Simulation summary

At the PBEsol level, FeB-type HfSi [Pnma] shows a ΔEf of -0.90 eV atom⁻¹. Experimentally, HfSi (Pnma) has a formation enthalpy of -34 kcal/mol, or -0.737 eV/atom (298 K, listed as formation energy).
At the HSE06 level, Al3In3AsN4Sb [Cm] (remark: doubtful) shows a D(E) averaged from about 0.4 eV below to about 0.4 eV above EF of 0.183 states/eV per atom.